Computed values

1. MnO4Rh [P21, #4]: vdW-DF-cx magnetic moment 0.38 μ_B/atom
2. CrPt6V [P4/mmm, #123]: PBEsol magnetic moment 0.48 μ_B/atom
3. MnS2Te [R-3m, #166], +2% biaxial strain in the (0001) plane: HSE06 magnetic moment 1.02 μ_B/atom
4. CrFrS2 [R-3m, #166], spins up-up-down-down: r²SCAN magnetic moment 0.00 μ_B/atom
5. CoCu4S7Sn2 [C2, #5]: optB86b-vdW (remark: not the ground state) magnetic moment 0.21 μ_B/atom
6. Co5Mo [Cmmm, #65], on the lattice of FeCo5: PBEsol magnetic moment 0.58 μ_B/atom
7. FeMoO6Te [P21212, #18]: HSE06 (remark: not the ground state) magnetic moment 0.44 μ_B/atom
8. Hf3NV [Pm-3m, #221], on the lattice of Hf3TaN: WC magnetic moment 0.00 μ_B/atom